Computed values

r2SCAN+U+rVV10 run on Co1 F6 Zn2 (space group P4_2/mnm, tetragonal) (remark: the magnetic order is undecided) finished: largest atom-resolved magnetic moment = 2.64 μ_B, volume magnetization μ0M = 0.00 T, energetic preference for ferromagnetism over the lowest-lying alternative ordering = 0.0 meV per magnetic atom
r2SCAN run on Cu3VO4 (space group C2/c), (31-2) surface finished: surface energy σ = 0.5 J m-2
r2SCAN run on Co1 P4 Sr5 (space group P2_1/m, monoclinic) finished: largest atom-resolved magnetic moment = 1.87 μ_B, volume magnetization μ0M = 0.00 T, energetic preference for ferromagnetism over the lowest-lying alternative ordering = -73 meV per magnetic atom
r2SCAN run on N2 Ti1 Y2 (space group P1, triclinic) finished: volumetric mass density = 5.41 g/cc, decomposition energy ΔEd (compound minus competing phases) = 66 meV/atom, cohesive energy Ec = 6.05 eV atom⁻¹, density of states at the Fermi level = 0.30 per eV per atom
r2SCAN run on Ge1 Ta3 (space group P4_2/n, tetragonal), (110) facet finished: surface energy σ = 2.1 J m-2
r2SCAN run on Nb4 Si5 V2 (space group Ibam, orthorhombic) finished: heat of formation = -0.7 eV atom⁻¹
r2SCAN+rVV10 run on RuWO4N (space group P-1) finished: magnetization M = 0.0 μ_B/atom
G₀W₀@r2SCAN (with r2SCAN's spin-orbit coupling added) run on bismuth zinc titanate (space group P1, triclinic) finished: calculated minimum direct band gap (G0W0+SOC) = 4.44 eV, calculated minimum direct gap minus fundamental gap from G0W0 with spin-orbit coupling = 0.19 eV
r2SCAN run on Sc2RhO5 (space group C2/m) (remark: the magnetic order is undecided) finished: largest atom-resolved magnetic moment = 0.51 μ_B, volume magnetization μ0M = 0.11 T, abs((N_↑ − N_↓)/(N_↑ + N_↓)) at EF = 100 %, energetic preference for ferromagnetism over the lowest-lying alternative ordering = 1 meV per magnetic atom
r2SCAN run on Cu1 O6 Sc3 (space group C2/m, monoclinic) finished: volumetric mass density = 4.30 g/cc, decomposition energy ΔEd (compound minus competing phases) = 33 meV/atom, cohesive energy Ec = 6.32 eV atom⁻¹
r2SCAN run on Ba1 Mn3 S4 (space group P2/c, monoclinic) finished: largest atom-resolved magnetic moment = 4.02 μ_B, volume magnetization μ0M = 0.00 T
r2SCAN run on Mg1 O4 Y2 (space group Pnma, orthorhombic) finished: heat of formation = -3.5 eV atom⁻¹
HSE06 run on As7 O20 Te1 (space group C2, monoclinic) finished: calculated energy gap = 1.3 eV
r2SCAN run on rutile nickel dioxide, (110) facet finished: surface energy σ = 0.7 J m-2
r2SCAN+rVV10 run on Cd2TeSe (space group Pmc21) finished: magnetization M = 0.0 μ_B/atom
r2SCAN+rVV10 run on S5 V2 Zr1 (space group C2/m, monoclinic) finished: heat of formation = -1.4 eV atom⁻¹
r2SCAN+rVV10 run on Cr1 S2 Se6 Ti3 (space group R-3m, rhombohedral) finished: volumetric mass density = 4.83 g/cc, decomposition energy ΔEd (compound minus competing phases) = 50 meV/atom, cohesive energy Ec = 4.57 eV atom⁻¹, density of states at the Fermi level = 0.37 per eV per atom
r2SCAN+rVV10 run on Pt2 Se6 Sn1 V1 (space group P-1, triclinic) finished: heat of formation = -0.5 eV atom⁻¹
r2SCAN run on Ag3 Pd11 Si6 (space group Pmc2_1, orthorhombic), NM calculation finished: heat of formation = -0.5 eV atom⁻¹
r2SCAN run on CaCo2Zn3 (space group P6/mmm) finished: volumetric mass density = 6.11 g/cc, decomposition energy ΔEd (compound minus competing phases) = 131 meV/atom, cohesive energy Ec = 2.72 eV atom⁻¹, density of states at the Fermi level = 0.35 per eV per atom
r2SCAN run on MnNiAs (space group P-62m) finished: shear modulus = 52 GPa, Young's modulus = 136 GPa
r2SCAN run on Cu1 Rh1 Ta1 (space group Cmcm, orthorhombic), (110) facet finished: surface energy σ = 2.5 J m-2
r2SCAN+rVV10 run on ZnGa2SiS6 (space group Cc) finished: magnetization M = 0.0 μ_B/atom
r2SCAN+rVV10 run on As1 Cd1 Sb1 Sn1 Te1 Zn1 (space group P3m1, trigonal) finished: volumetric mass density = 5.72 g/cc, cohesive energy Ec = 2.69 eV atom⁻¹